Q: What does HSE06 on r2SCAN geometries give for an O atom (bonded to 1 Ga and 2 Zn; 2.92 Å from the defect) at interstitial H (charge +1; as a hydroxyl; nearest metals Zn at 2.4 Å, Ga at 2.5 Å, Zn at 2.7 Å, Zn at 3.3 Å and Zn at 3.3 Å) in low-density a-InGaZnO4 (ρ = 4.75 g/cm³) (remark: such values missed their lab check; a learned potential made the glass; includes a lasting rearrangement of the glass)?
A: The NQCC C_Q for ¹⁷O is 5.92 MHz.